## La1 P2 Pt2 Sr1 in P-3m1
hybrid DFT (HSE06) results
electronic DOS in a window of about ±0.2 eV centered on the Fermi energy: 0.166 states/eV per atom
G_VRH: 43.99 GPa
E_Hill: 115.6 GPa
elastic stiffness c11: 198.7 GPa
elastic stiffness c12: 119.3 GPa
elastic stiffness c13: 49.27 GPa